According to PBEsol on r2SCAN+rVV10 geometries, Ruddlesden-Popper Ca3Hf2O7 ((001) film at 0% biaxial strain, space group Cmc21, the ideal Ruddlesden-Popper cell's axes a ≤ b) (remark: not checked against measurements) has a mean Born effective charge of O along a of -2.60 e, a mean Born effective charge of O along b of -2.60 e and a mean Born effective charge of O along c of -2.52 e.

According to PBEsol on r2SCAN+rVV10 geometries, perovskite-phase BaZrO3 ((111) film at -2% biaxial strain, space group P-1, pseudocubic axes a ≤ b ≤ c) (remark: not checked against measurements; its symmetry isn't settled) has a mean Born effective charge of O along a of -2.94 e, a mean Born effective charge of O along b of -2.96 e and a mean Born effective charge of O along c of -2.96 e.